Simulation summary

Crystal; System; Theory; Remark; Result
lanthanum at the Σ5 (310)[001] symmetric tilt grain boundary in bcc molybdenum; Mo substitutional site, 2.1 Å off the boundary plane, 1 solute/0.78 nm²; DFT-r2SCAN; this method missed its lab check; E_seg relative to a substitutional site in bulk Mo (negative if bound) -0.85 eV
SiCl4(ads) → SiCl3(ads) + Cl(ads) on Mo3Si(110) (Si termination, N precoverage 11.8 nm⁻²); in-plane cell area 1.35 nm²; RPBE//rev-vdW-DF2; "not checked against measurements; the surface itself rearranges; the layer rearranges into a lower form than its reference; the layer rearranges into a higher form than its reference, and a lower one may exist; the layer has a lower arrangement that the search missed; may include a further rebuilding of the surface"; reaction energy with each species adsorbed separately -1.51 eV